Computed values

adsorbate-free Mo(110), Cl atom (bonded to H, and to Mo of the surface) of intact adsorbed HCl, coverage 0.89 × 10¹⁴ cm⁻² by r2SCAN+rVV10 (remark: at best metastable, as a reacted form is lower) → length of the Cl–H bond 1.29 Å, d(Cl–Mo_surf) 2.67 Å, vertical position with respect to the top non-H surface atom prior to adsorption 2.7 Å